Q: What does SOGGA give for Mn3Sr2As2O2 in I-4m2?
A: The magnetic moment is 0.46 μB per atom.

Q: What does OFR2 give for Fe6ZnGe in P4/mmm (-0.8% biaxial strain in the (001) plane)?
A: The magnetic moment is 1.77 μB per atom.

Task: estimate the rev-vdW-DF2 result for ordered MgMnSi0.75Ge0.25 in I4mm (remark: not the ground state).
Answer: magnetic moment 0.61 μB per atom

Q: What does optB88-vdW give for MnFePd in I4mm (remark: not the ground state)?
A: The magnetic moment is 2.20 μB per atom.

Task: estimate the HSE06 hybrid DFT result for Au2Mn in I4/mmm.
Answer: magnetic moment 1.46 μB per atom
When it is measured, the saturation moment per atom is 1.16 μB (tetragonal, in a saturating field, field-induced ferromagnetic state, extrapolated to infinite field and 0 K, magnetization).

Q: What does r2SCAN meta-GGA give for MgFe2O3 in Immm?
A: The magnetic moment is 1.33 μB per atom.

Task: estimate the r2SCAN meta-GGA result for Mn3CoMgO8 in P6_3mc (remark: not the ground state).
Answer: magnetic moment 0.92 μB per atom

Q: What does M06-SX give for Gd3MoO6 in R-3 (remark: doubtful: the run may have ended in a false, metastable or unconverged electronic or spin state)?
A: The magnetic moment is 2.20 μB per atom.

Task: estimate the HSE06 hybrid DFT result for AgNi4 in C2/m.
Answer: magnetic moment 0.70 μB per atom

Task: estimate the DFT (PBEsol) result for RhLi3O4 in Cmmm (-1% biaxial strain in the (010) plane).
Answer: magnetic moment 0.00 μB per atom

Q: What does mBEEF give for AlCrCu2O4 in C2/m?
A: The magnetic moment is 0.00 μB per atom.

Task: estimate the WC result for CoIrPt4 in C2/m.
Answer: magnetic moment 0.50 μB per atom

Q: What does r2SCAN meta-GGA give for NdCuSi in P63/mmc?
A: The magnetic moment is 1.03 μB per atom.

Task: estimate the HISS result for Pt6CoFe2Hf3 in C2/m.
Answer: magnetic moment 0.59 μB per atom

Q: What does HSE06 hybrid DFT give for Co3Cr in Pm-3m (on the lattice of CrPd3)?
A: The magnetic moment is 1.46 μB per atom.

Task: estimate the DFT (PBEsol) result for NiAlF6 in R-3 (on the lattice of CrNiF6) (remark: doubtful: two programs disagree under PBEsol).
Answer: magnetic moment 0.38 μB per atom

Q: What does HSE06 hybrid DFT give for NiPd4 in I4/mmm (-1% uniaxial strain along [110])?
A: The magnetic moment is 0.50 μB per atom.

Q: What does r2SCAN meta-GGA give for Mn2CrSn in F-43m?
A: The magnetic moment is 2.86 μB per atom.

Q: What does TM give for V2Mn3Al in Cmmm (remark: doubtful)?
A: The magnetic moment is 0.40 μB per atom.

Q: What does HSE06 hybrid DFT give for ordered Fe3Al0.5Ga0.5Ge2 in Immm?
A: The magnetic moment is 1.23 μB per atom.

Task: estimate the LC-ωPBE result for Eu2FeH6 in Fm-3m.
Answer: magnetic moment 1.56 μB per atom

Task: estimate the optB88-vdW result for MnRb2Cl5Br in I4mm.
Answer: magnetic moment 0.33 μB per atom

Q: What does DFT (PBEsol) give for Mn4Fe in I4/m (at 4 GPa)?
A: The magnetic moment is 0.00 μB per atom.

Task: estimate the HSE06+D3(BJ) result for ordered GdInSe2.5S0.5 in Cm.
Answer: magnetic moment 1.40 μB per atom